Simulation summary

α-cristobalite SiO₂(101) slab bearing 4.9 single silanols (≡Si-OH) per square nanometer of surface, band of the O-H stretch of weakly hydrogen-bonded OH bonded to Si (2 modes per cell) at the reacting site before the step O-H* + HfCl4 → O-HfCl3* + HCl, 1.6 nm² cell by r2SCAN+rVV10 (remark: such values missed their lab check in r2SCAN+rVV10) → intensity-weighted harmonic frequency ΣI_iω_i/ΣI_i 3696 1/cm, harmonic wavenumber with deuterium substituted for hydrogen 2692 1/cm
β-Si₃N₄(0001) with NH₂ and NH coverages of 6.0 and 6.0 nm⁻², band of the antisymmetric deformation of CH3 bonded to N (4 modes per cell) at the reacting site after the step N-H* + SiMe3(NMe2) → N-SiMe2(NMe2)* + CH4, 1.5 nm² cell by DFT (PBEsol) (remark: such values missed their lab check in r2SCAN+rVV10; the product may have lower forms) → intensity-weighted harmonic frequency ΣI_iω_i/ΣI_i 1416 1/cm
α-alumina (R-3c), H–O defect pair (Hᵢ–Oᵢ), charge +1, C1 symmetry, local vibrational mode: the 2nd highest of 4, a bend or wag of H across its bond to O by RPBE at r2SCAN's lattice → harmonic vibrational frequency (80-site supercell, single k-point) 1570 1/cm
clean (110) surface of molybdenum, band of the in-plane vibration of H bonded to three Mo (the lower in wavenumber of 2 such; one mode per cell) at the reacting site before the step Br* + H* → HBr (earlier: HBr dissociates at a bond to H), 1.1 nm² cell by DFT (PBEsol) (remark: such values missed their lab check in r2SCAN+rVV10) → band position (harmonic approximation) 816 1/cm
otherwise H-terminated Ge(110), band of the bend of GeH bonded to three Ge (4 modes per cell) at the reacting site after the step GeH4(g) → GeH3* + H* (at two bonded surface atoms (bare Ge and bare Ge)), 1.4 nm² cell by r2SCAN+rVV10 (remark: the product may have lower forms) → intensity-weighted harmonic frequency ΣI_iω_i/ΣI_i 573 1/cm, harmonic wavenumber with deuterium substituted for hydrogen 410 1/cm
silicon (Si), Au–O defect pair (Au_{Si}–Oᵢ), charge +1, Cs symmetry, local vibrational mode: the highest of 2, an asymmetric Si-O-Si stretch by PBEsol at r2SCAN's lattice → harmonic vibrational frequency (64-site supercell, single k-point) 1038 1/cm
gaseous ZrI2⁺, doublet, cation of: zirconium diiodide by ωB97X-D3(BJ) → vibrational wavenumber in the harmonic approximation (mode 1 out of 3, lowest first) 55 1/cm, vibrational wavenumber in the harmonic approximation (mode 2 out of 3, lowest first) 272 1/cm, vibrational wavenumber in the harmonic approximation (mode 3 out of 3, lowest first) 311 1/cm
gallium nitride (GaN), N–N defect pair (Nᵢ–Nᵢ), charge +2, Cs symmetry, local vibrational mode: the 3rd highest of 8 found about its light atoms, mainly a stretch of N-N by PBEsol at r2SCAN's lattice (remark: the defect has a further local mode, which wasn't calculated) → harmonic wavenumber ν̃ 1143 1/cm
bixbyite scandium oxide, H in an interstitial position (Hᵢ), charge +1, C1 symmetry, local vibrational mode: the highest of 3, mainly a stretch of O-H by HSE06 at r2SCAN's lattice (remark: rough, as the stretch pulls hard on its neighbours) → harmonic wavenumber ν̃ 3166 1/cm
hydroxylated m-ZrO₂(-111) with 4.5 bridging OH/nm², band of the bend of OH bonded to two Zr (the higher in wavenumber of 2 such; 6 modes per cell), 1.3 nm² cell by DFT (PBEsol) (remark: such values missed their lab check in r2SCAN+rVV10) → intensity-weighted harmonic frequency ΣI_iω_i/ΣI_i 762 1/cm
m-hafnium oxide, C in an interstitial position (Cᵢ), charge +2, C1 symmetry, local vibrational mode: the 3rd highest of 3, mostly of atoms other than the defect's C by PBEsol at r2SCAN's lattice (remark: its lab check passed, but had no case like this; may lie within the host's longitudinal optical band) → harmonic wavenumber ν̃ 819 1/cm
hydroxylated wurtzite ZnO(10-10), with 3.0 terminal OH, 3.0 bridging OH and 3.0 H2O per nm², band of the bend of OH bonded to three Zn (the higher in wavenumber of 2 such; 4 modes per cell), 1.3 nm² cell by r2SCAN+rVV10 (remark: such values missed their lab check in r2SCAN+rVV10) → intensity-weighted harmonic frequency ΣI_iω_i/ΣI_i 1078 1/cm, harmonic wavenumber with deuterium substituted for hydrogen 776 1/cm